Calculated properties

| compound | space group | theory | ΔE_f [eV/atom] |
|---|---|---|---|
| N6 Nb3 Zr1 | P2_1/m, no. 11 | DFT (r2SCAN) | -1.25 |